Calculated properties

[r2SCAN+rVV10] orthorhombic GdSb2 [#64], (100) surface plane: surface energy = 0.85 J/m2
[r2SCAN+U] orthorhombic LiCdVO4 [#63], (010) surface plane (remark: may be polar): surface energy = 2.01 J/m2
[r2SCAN meta-GGA] tetragonal BaLa2PdO5 [#127], (101) surface plane: surface energy = 1.14 J/m2
[r2SCAN+rVV10] monoclinic Ga2AlAsTe3 [#8], (310) surface plane: surface energy = 0.58 J/m2